{"formula": "trigonal As₂Br₆La₆Sb", "sg": "P3̄1m, #162", "xc": "optB88-vdW", "remark": "doubtful: it includes the strain energy of another functional's geometry", "enthalpy of mixing ΔH_mix from the P3̄m1 end members La₂SbBr₂ and La₂AsBr₂ [meV atom⁻¹]": 6.482}
{"formula": "trigonal AsBr₆La₆Sb₂", "sg": "P3̄1m, #162", "xc": "optB88-vdW", "remark": "doubtful: it includes the strain energy of another functional's geometry", "enthalpy of mixing ΔH_mix from the P3̄m1 end members La₂SbBr₂ and La₂AsBr₂ [meV atom⁻¹]": 6.308}